Calculated properties

We ran B3PW91 on BaHBr2 (space group P2/m) and found that its calculated largest eigenvalue gap in the neighborhood of the Fermi level is 6.271 eV and its calculated E_gap (HOMO-LUMO) is 6.271 eV.
When a Cu-on-B substitution in AgBC4N4 (silver tetracyanoborate) (space group P-43m) (site fraction 1/4) is calculated with HSE, the calculated largest eigenvalue gap in the neighborhood of the Fermi level is 2.959 eV and the calculated E_gap (HOMO-LUMO) is 2.959 eV.
When a (0001)-oriented surface of MnIr2Al4 intermetallic (space group R-3m) (6.7 Å slab) is calculated with r²SCAN, the mean distance to the closest neighbouring atom is 2.508 Å, the slab thickness between the outermost nuclei is 5.099 Å and the minimum distance between any two atoms is 2.477 Å.
We ran HSE on a neutral O-site vacancy (site 4 of 4) in MnAg3P2O8 (space group P-1) (42-atom supercell, referenced to the pure elements) and found that its formation energy E_f is 3.75 eV.
When a two-dimensional structure of tungsten tin sulfide W4SnS10 (space group Cm) (2 ML) is calculated with r²SCAN+rVV10 (remark: doubtful), the IP is 5.67 eV.
When a (0 0 1)-oriented surface of Mg4PdBi intermetallic (space group C2/c) (7.9 Å slab) is calculated with r²SCAN+SOC (remark: doubtful: it includes the strain energy of another functional's geometry), the γ_surf is 0.82 J m⁻².
When a Sb-on-Bi substitution in Pt9In2Bi intermetallic (space group P4/mmm) (site fraction 1/4) is calculated with r²SCAN+SOC (remark: doubtful: it includes the strain energy of another functional's geometry), the substitutional energy is -0.96 eV.
When an As-on-S substitution in CoBaSO (space group P21/m) (site fraction 1/8) is calculated with BEEF-vdW (remark: doubtful: it includes the strain energy of another functional's geometry), the substitutional energy is 2.18 eV.
When a Hg-on-Cd substitution (site 2 of 2) in cadmium zinc sulfide Cd2Zn3S5 (space group Cm) (site fraction 1/6) is calculated with PBE0-1/3, the calculated largest eigenvalue gap in the neighborhood of the Fermi level is 3.779 eV and the calculated E_gap (HOMO-LUMO) is 3.779 eV.
We ran GGA-PBEsol on SrCa2Zn2Ga2 intermetallic (space group R-3m) and found that its lowest optical-branch frequency at the BZ center (negative for an imaginary mode) is 61.38 cm-1.
We ran HSE on Fe13CoIr2 intermetallic (space group P4/mmm) and found that its enthalpy of formation is -0.20 eV atom⁻¹.
We ran r²SCAN on neutral antisite Y on the Ca sublattice (next to 10 Ca and 2 Y) in Ca8Y intermetallic (space group I4/mmm) (supercell size: 27 atoms) and found that its N(E) within ~0.4 eV of E_F is 1.280 states/eV per atom.